When Ta substituting for Si at the (112)[1-10] symmetric tilt grain boundary in C11b WSi2 (substituting for Si 2.8 Å from the boundary plane, one solute atom per 0.82 nm²) is calculated with r2SCAN meta-GGA (remark: not checked against measurements), the bulk-to-segregation-site energy difference for the solute, substitutional in bulk WSi2 as reference (negative = exothermic segregation) is -1.01 eV.